DFT results

the reaction 5 MoH2Cp2(g) + 3 SiH3N(CH3)2(g) → Mo5Si3(s) + 10 CpH(g) + 3 CH3NCH2(g) + 6 H2(g) by RPBE//rev-vdW-DF2 (remark: this method missed its lab check, putting depositions too far uphill) → ΔE_elec of reaction -0.11 eV, Gibbs free energy change at 200 °C for gaseous reactants and products each at 1 bar -8.18 eV, Gibbs free energy change at 300 °C for gaseous reactants and products each at 1 bar -9.79 eV, Gibbs free energy change at 400 °C for gaseous reactants and products each at 1 bar -11.38 eV
gas-phase formation of Sn(PH2)Cl3 and HCl from SnCl4 and PH3 by protonolysis by ωB97X-D3(BJ) → Sn-P distance (new bond, first product) 2.45 Å, Mayer bond order (MBO) of the newly formed Sn–P bond in the first product 1.02, net atomic charge of Sn in the first product by Hirshfeld partitioning 0.48 e, d(H–Cl) of the new bond in the second product 1.28 Å, Mayer bond order of the new H-Cl bond in the second product 0.99